{"formula": "HfZrCu2", "sg": "P4mm", "xc": "DFT-r2SCAN", "phonon-limited resistivity at 300 K [μΩ cm]": 19.5}
{"formula": "Al3NbTi2", "sg": "No. 187", "xc": "DFT-PBEsol", "phonon-limited resistivity at 300 K [μΩ cm]": 58.8}